DFT results

AgSn₅ in Fmmm, No. 69, neutral missing Sn atom (site 2 of 3), 24-atom cell by DFT-PBEsol -> mean outward shift of the defect site's first shell of neighbours -0.001 Å, largest shift of a host atom 0.292 Å
ScHfPtPd in F-43m, neutral Pt vacancy, 32-atom cell by DFT-r2SCAN -> mean outward shift of the defect site's first shell of neighbours -0.043 Å, largest shift of a host atom 0.084 Å
LaZnPS in R-3m, neutral P vacancy, 32-atom cell by DFT-r2SCAN -> mean outward shift of the defect site's first shell of neighbours -0.130 Å, largest shift of a host atom 1.244 Å
Ba₃Er₂O₅Cl₂ in I4/mmm, No. 139, neutral missing O atom (6-fold site), 24-atom cell by DFT-PBEsol -> mean outward shift of the defect site's first shell of neighbours -0.050 Å, largest shift of a host atom 0.056 Å
TaWMo4Al2 in R-3m, neutral Al-on-Mo antisite (8-fold site), 32-atom cell by DFT-r2SCAN -> mean outward shift of the defect site's first shell of neighbours 0.042 Å, largest shift of a host atom 0.059 Å
Ta₇Mo in R-3m, No. 166, neutral Ta-on-Mo antisite, 32-atom cell by DFT-r2SCAN (remark: doubtful: the result may have an error that comes from the set-up or the analysis) -> mean outward shift of the defect site's first shell of neighbours 0.048 Å
K₂LiSb in Cmcm, No. 63, neutral Li-on-Sb antisite, 32-atom cell by DFT-r2SCAN -> mean outward shift of the defect site's first shell of neighbours 0.139 Å, largest shift of a host atom 0.236 Å
VIn₂AlO₆ in R3, No. 146, neutral missing In atom (site 2 of 2), 40-atom cell by DFT-HSE06 -> mean outward shift of the defect site's first shell of neighbours 0.137 Å, largest shift of a host atom 0.233 Å
Sr2CaPt7Si2 in C2/m, neutral Si vacancy, 36-atom cell by DFT-r2SCAN -> mean outward shift of the defect site's first shell of neighbours -0.048 Å, largest shift of a host atom 0.129 Å
Cu₂InO₄ in I4₁/a, No. 88, neutral missing Cu atom, 28-atom cell by DFT-r2SCAN -> mean outward shift of the defect site's first shell of neighbours 0.209 Å, largest shift of a host atom 0.231 Å
Ca₂AgIn₅ in I4/mmm, No. 139, neutral missing Ca atom, 32-atom cell by DFT-r2SCAN -> mean outward shift of the defect site's first shell of neighbours -0.118 Å, largest shift of a host atom 0.137 Å
Ti3TaGe2Si6 in C222, neutral Si-on-Ge antisite, 24-atom cell by DFT-r2SCAN -> mean outward shift of the defect site's first shell of neighbours -0.023 Å, largest shift of a host atom 0.047 Å
ZnHfN₂ in I-42d, No. 122, neutral Hf-on-Zn antisite, 32-atom cell by DFT-r2SCAN -> mean outward shift of the defect site's first shell of neighbours 0.021 Å, largest shift of a host atom 0.067 Å
Fr2AgInCl6 in Fm-3m, neutral Fr vacancy, 40-atom cell by DFT-r2SCAN -> mean outward shift of the defect site's first shell of neighbours 0.054 Å, largest shift of a host atom 0.054 Å
Sr₂ZrAlO₆ in Fm-3m, No. 225, neutral Sr-on-Zr antisite, 40-atom cell by DFT-r2SCAN -> mean outward shift of the defect site's first shell of neighbours 0.162 Å, largest shift of a host atom 0.587 Å
Pt₂CuAl₂ in P4/mbm, No. 127, neutral missing Al atom, 30-atom cell by DFT-r2SCAN -> mean outward shift of the defect site's first shell of neighbours -0.049 Å, largest shift of a host atom 0.091 Å
Hf₂Zr₂C₃ in P-1, No. 2, neutral missing C atom (next to 4 Hf and 2 Zr), 28-atom cell by DFT-r2SCAN -> mean outward shift of the defect site's first shell of neighbours 0.080 Å, largest shift of a host atom 0.093 Å
Ti₃NbPt₁₂ in P4/mmm, No. 123, neutral missing Ti atom (site 2 of 2), 32-atom cell by DFT-r2SCAN -> mean outward shift of the defect site's first shell of neighbours -0.012 Å, largest shift of a host atom 0.202 Å
ordered LiTa₀.₅Nb₀.₅O₃ in Pmm2, No. 25, neutral Nb-on-Ta antisite, 40-atom cell by DFT-r2SCAN -> mean outward shift of the defect site's first shell of neighbours 0.001 Å, largest shift of a host atom 0.013 Å
ordered W₀.₂₅Mo₀.₇₅Se₁.₅Te₀.₅ in Imm2, No. 44, neutral W-on-Se antisite (site 1 of 3), 24-atom cell by r²SCAN+rVV10 -> mean outward shift of the defect site's first shell of neighbours -0.041 Å, largest shift of a host atom 0.191 Å
AgAlSiTe₄ in I-4, No. 82, neutral Al-on-Si antisite, 35-atom cell by DFT-r2SCAN -> mean outward shift of the defect site's first shell of neighbours 0.081 Å, largest shift of a host atom 0.081 Å
La₃Ir₃Ga₂ in P2₁/m, No. 11, neutral missing La atom (8-fold site), 32-atom cell by DFT-r2SCAN -> mean outward shift of the defect site's first shell of neighbours -0.031 Å, largest shift of a host atom 0.282 Å
Ge10Si3C3 in P3m1, neutral Si vacancy (next to 4 Ge), 48-atom cell by DFT-r2SCAN (remark: doubtful: a label or description may not fit the structure that was computed) -> mean outward shift of the defect site's first shell of neighbours -0.554 Å
Sc₂SiO₅ in I4₁/amd, No. 141, neutral missing O atom (4-fold site), 32-atom cell by DFT-r2SCAN -> mean outward shift of the defect site's first shell of neighbours 0.102 Å, largest shift of a host atom 0.106 Å
Sr3InO in Pm-3m, neutral O vacancy, 40-atom cell by DFT-r2SCAN -> mean outward shift of the defect site's first shell of neighbours 0.152 Å, largest shift of a host atom 0.152 Å
In7GaSe7S in Pm, neutral In vacancy (site 2 of 7), 32-atom cell by r²SCAN+D3(BJ) -> mean outward shift of the defect site's first shell of neighbours -0.336 Å, largest shift of a host atom 1.574 Å
Ba₂SrZn₂Ga₂ in R-3m, No. 166, neutral missing Sr atom, 28-atom cell by DFT-r2SCAN -> mean outward shift of the defect site's first shell of neighbours -0.014 Å, largest shift of a host atom 0.116 Å
TiPdPb in F-43m, No. 216, neutral Pb-on-Pd antisite, 24-atom cell by DFT-r2SCAN -> mean outward shift of the defect site's first shell of neighbours 0.213 Å, largest shift of a host atom 0.227 Å
InGa3P3Sb in Pmm2, neutral Sb-on-In antisite, 32-atom cell by DFT-r2SCAN -> mean outward shift of the defect site's first shell of neighbours 0.084 Å, largest shift of a host atom 0.288 Å
WPt₅ in Cmmm, No. 65, neutral missing W atom, 36-atom cell by DFT-r2SCAN -> mean outward shift of the defect site's first shell of neighbours -0.004 Å, largest shift of a host atom 0.083 Å
Au₈Ag₃Ga₂ in Cmmm, No. 65, neutral missing Ag atom (12-fold site), 26-atom cell by DFT-r2SCAN -> mean outward shift of the defect site's first shell of neighbours -0.056 Å, largest shift of a host atom 0.146 Å
Ca₂Pt₄CuGe₃ in P-4m2, No. 115, neutral Cu-on-Ge antisite (4-fold site), 30-atom cell by DFT-r2SCAN -> mean outward shift of the defect site's first shell of neighbours 0.054 Å, largest shift of a host atom 0.154 Å